First-principles data

- Nb$_4$Pd$_5$ (No. 139), neutral Pd-site vacancy (next to 6 Nb and 6 Pd), calculated in a cell of 27 atoms: rev-vdW-DF2 DOS near E$_F$ (about ±0.4 eV) 0.847 states/eV per atom
- ScZrSi (No. 129), (100)-oriented surface, 4.0 Å thick film: r²SCAN surface formation energy 1.54 J/m^2